First-principles data

Within r2SCAN, interstitial H (charge 0; as H on metal; nearest metals Zn at 1.7 Å, In at 2.1 Å, Ga at 2.7 Å, Zn at 2.8 Å and Ga at 3.0 Å) in amorphous InGaZnO4 (cooled at 270 K/ps) (remark: not checked against measurements; a learned potential made the glass; the structure isn't a minimum in HSE06; this form is never the stable one in HSE06) is found to have a standard deviation of the full EPR spectrum due to In, Ga and H hyperfine splittings of 27.6 mT, a standard deviation of the complete electron paramagnetic resonance line shape from hyperfine coupling to all indium, gallium and hydrogen nuclei but the single largest contributor of 13.6 mT and a participation ratio P of the spin distribution (~170-atom cell, whole cell = 1) of 0.050.